transition-state theory on HSE06-D3(BJ)//r2SCAN+rVV10 run on Ge(100)-2×1 with the dangling bond of every dimer atom saturated by one F, etch step F2(g) → F (on a further Ge and a further Ge) + F (on the site's neighbour Ge), with the surface's Ge-Ge parted (the first reaction of F2 near the Ge-Ge back bond of (*Ge)2(*GeF)GeF), lateral cell size: 1.28 nm² (remark: r2SCAN+rVV10 missed its lab check on barriers; another bond may react more easily) finished: log10 of the rate of crossing the barrier in s⁻¹ (from the gas at 1 Torr, per free site, 25 °C) = 1.4, log10 of the rate of crossing the barrier in s⁻¹ (from the gas at 1 Torr, per free site, 250 °C) = 2.2, log10 of the rate of crossing the barrier in s⁻¹ (from the gas at 1 Torr, per free site, 600 °C) = 2.7
transition-state theory on RPBE//r2SCAN+rVV10 run on H-covered Si(110) surface, apart from the reacting sites, reaction C2H4(g) → C2H4* (addition to dangling bonds; one C atom bonds to each site) at two top atoms that face each other across a trough (bare Ge and bare Ge), 1.25 nm² simulation cell (remark: r2SCAN+rVV10 missed its lab check on barriers) finished: log10 of the rate of crossing the barrier in s⁻¹ (from the gas at 1 Torr, per free site, 400 °C) = -0.4, log10 of the rate of crossing the barrier in s⁻¹ (from the gas at 1 Torr, per free site, 600 °C) = 0.2, log10 of the rate of crossing the barrier in s⁻¹ (from the gas at 1 Torr, per free site, 800 °C) = 0.6, log10 of the rate of crossing the barrier in s⁻¹ (from the gas at 1 Torr, per free site, 1000 °C) = 0.9
transition-state theory on RPBE//r2SCAN+rVV10 run on α-cristobalite SiO2(101) with 4.9 single silanols per nm², reaction O-Sn(NMe2)(OH)2* + H2O → O-Sn(OH)3* + HNMe2 (co-reactant's ligand exchange; following O-H* + Sn(NMe2)4 → O-Sn(NMe2)3* + HNMe2 and then O-Sn(NMe2)3* + H2O → O-Sn(NMe2)2(OH)* + HNMe2 and then O-Sn(NMe2)2(OH)* + H2O → O-Sn(NMe2)(OH)2* + HNMe2; the grafted Sn is bonded to one O of the surface), 1.63 nm² cell (remark: r2SCAN+rVV10 missed its lab check on barriers) finished: log10 of the rate of crossing the barrier in s⁻¹ (from the gas at 1 Torr, per free site, 200 °C) = 1.7, log10 of the rate of crossing the barrier in s⁻¹ (from the gas at 1 Torr, per free site, 300 °C) = 1.8, log10 of the rate of crossing the barrier in s⁻¹ (from the gas at 1 Torr, per free site, 400 °C) = 1.8
transition-state theory on RPBE//r2SCAN+rVV10 run on clean Si(111)-(2×2) adatom reconstruction, reaction Si3H8(g) → Si3H7* + H* (dissociative adsorption; Si3H7 goes to the Si rest atom and H to the Si adatom) at an adatom and the nearest rest atom (bare Si and bare Si), 1.54 nm² simulation cell (remark: r2SCAN+rVV10 missed its lab check on barriers; a lower path may exist) finished: log10 of the rate of crossing the barrier in s⁻¹ (from the gas at 1 Torr, per free site, 400 °C) = -7.2, log10 of the rate of crossing the barrier in s⁻¹ (from the gas at 1 Torr, per free site, 600 °C) = -5.4, log10 of the rate of crossing the barrier in s⁻¹ (from the gas at 1 Torr, per free site, 800 °C) = -4.2, log10 of the rate of crossing the barrier in s⁻¹ (from the gas at 1 Torr, per free site, 1000 °C) = -3.3
transition-state theory on HSE06-D3(BJ)//r2SCAN+rVV10 run on β-Si₃N₄(0001) with surface densities of 6.0 NH₂/nm² and 6.0 NH/nm², etch step (*N)2(*NH)Si(NH2) + HCl(g) → (*N)2(*NH)SiCl + NH3(g) (HCl replacing NH2), in-plane supercell area: 1.50 nm2 (remark: r2SCAN+rVV10 missed its lab check on barriers; a higher saddle may lie on the way; the saddle covers only a later part of the step) finished: log10 of the rate of crossing the barrier in s⁻¹ (from the gas at 1 Torr, per free site, 250 °C) = -7.2, log10 of the rate of crossing the barrier in s⁻¹ (from the gas at 1 Torr, per free site, 600 °C) = -3.2, log10 of the rate constant of crossing the barrier in s⁻¹ (from the adsorbed state, 25 °C) = -20.0, log10 of the rate constant of crossing the barrier in s⁻¹ (from the adsorbed state, 250 °C) = -5.8, log10 of the rate constant of crossing the barrier in s⁻¹ (from the adsorbed state, 600 °C) = 1.8